Simulation summary

Task: estimate the r2SCAN+rVV10 result for TiAl (101) deposited on FeB-structured TiSi (110).
Answer: interfacial distance 1.85 angstrom

Task: estimate the r2SCAN+rVV10 with HSE06 band edges result for the monoclinic CuAl (001)/tetragonal SnO (001) contact (remark: this method failed a lab check: a barrier's change between two metals on one substrate).
Answer: φ<sub>Bn</sub> -0.30 eV and φ<sub>Bp</sub> 0.54 eV